## Ni2GaAl (P4/mmm)
r²SCAN results
interband ε2 (0.5 eV): 9.2
interband ε2 (0.75 eV): 3.4
interband ε2 (1 eV): 2.0
interband ε2 (1.25 eV): 3.7
interband ε2 (1.5 eV): 4.3
interband ε2 (2 eV): 7.0

## monoclinic Mn₂Rh₄Ir₃ (C2/m, no. 12)
r²SCAN results
resistivity times mean free path along worst axis: 16.6 ×10⁻¹⁶ Ω m²

## hexagonal Zr₆Si₂P (P6̄2m, no. 189)
r²SCAN results
elastic constant (C11): 248 GPa
elastic constant (C12): 80.9 GPa
elastic constant (C13): 93.5 GPa
elastic constant (C33): 207 GPa
elastic constant (C44): 93.3 GPa

## LaPd3Ga4 (P4/mmm)
r²SCAN results
reflectance (450 nm): 49 %
reflectance (550 nm): 64 %
reflectance (633 nm): 69 %
reflectance (650 nm): 71 %

## tetragonal YNiGa₃ (I4̄m2, no. 119)
r²SCAN results
electrons per atom (filled shells, Y 4d): 2.1
band centre from the Fermi level (filled shells, Y 4d): -2.34 eV
electrons per atom (filled shells, Ni 3d): 8.9
band centre from the Fermi level (filled shells, Ni 3d): -1.58 eV
electrons per atom (filled shells, Ga 4s): 1.0
band centre from the Fermi level (filled shells, Ga 4s): -7.35 eV

## TlPd3O4 (Fm-3m)
r²SCAN results
electron density of states mass: 7.9 m_e
effective density of conduction states at 300 K: 5.5e+20 per cm³
distance to the next conduction band: 0.02 eV
hole mass: 1.6 m_e
hole density of states mass: 2.4 m_e
effective density of valence states at 300 K: 9.5e+19 per cm³

## tetragonal Rb₂SrNp₂O₇ (I4/mmm, no. 139)
r²SCAN results
nearest neighbours (Np–O): 1.96 Å
nearest neighbours (Sr–O): 2.85 Å
nearest neighbours (Rb–O): 2.86 Å

## orthorhombic Y₁₀Si₁₇ (Imm2, no. 44)
r²SCAN results
mean Bader charge (Y): 1.59 e
mean Bader charge (Si): -0.93 e